We ran r²SCAN+rVV10 on the etch step (*O)3Si(CH3) + Cl(g) → (*O)3Si(CH2•) + HCl(g) (Cl• taking H) on hydroxylated α-cristobalite SiO2(101) (4.9 OH/nm², single silanols) (periodic slab with a lateral area of 1.63 nm²) (remark: not checked against measurements; without the halogen atom's spin-orbit coupling) and found that its E_ads of the reactant (negative if bound) is -0.38 eV and its overall reaction energy (isolated reactants to isolated products) is -0.03 eV. We ran r²SCAN+rVV10 on the etch step F2(g) → F (on 1 Ge) + F (on 1 O) (F2 breaking its F-F bond) on bare rutile GeO2(110) slab (periodic slab with a lateral area of 1.07 nm²) (remark: not checked against measurements; sensitive to the slab's thickness) and found that its E_ads of the reactant (negative if bound) is -0.30 eV and its ΔE (separated reactants → product) is -2.56 eV. We ran HSE06-D3(BJ)//r²SCAN+rVV10 on the etch step H2O2(g) → H2O (near the surface, with no covalent bond to it) + O (on a further Ge and its neighbour Ge), with the surface's Ge-Ge and Ge-Ge parted (the first reaction of H2O2 near the Ge-Ge back bond of (*Ge)(*Si)(*SiH)GeH) on (100)-oriented Si0.5Ge0.5 with a 2×1 surface whose dimer atoms each carry one H (near the site: one Ge that starts bonded to Si at 2.38, Ge at 2.44, Ge at 2.44 and Ge at 2.46 Å, 1.22 nm² cell) (remark: not checked against measurements; one random arrangement of the alloy) and found that its E_ads of the reactant (negative if bound) is -0.25 eV and its ΔE (separated reactants → product) is -1.18 eV. When the etch step *GaCl + HCl(g) → *GaCl-Cl + H (on 1 As), where Cl is shared with Ga (HCl splitting its H-Cl bond; once the site has reacted with 1 HCl) on clean GaAs(110) surface (periodic slab with a lateral area of 1.35 nm²) is calculated with rev-vdW-DF2//r²SCAN+rVV10 (remark: not checked against measurements), the E_ads of the reactant (negative if bound) is -0.67 eV and the ΔE (separated reactants → product) is -0.33 eV.